First-principles data

Rb₃CsCl₈ [Cm]; HSE06; computed E_gap: 3.3 eV
ZnBeGe₂As₄ [I4̄]; PBEsol; electron effective mass m*: 0.20 m0